6L WS2 with AbA/CaC/BcB/CaC/AbA/BcB stacking, anion positions in capital letters, lowest atomic plane first by rev-vdW-DF2 (remark: not checked against measurements; this method probably binds layers somewhat too strongly) => E_b per interface 22.57 meV/Å^2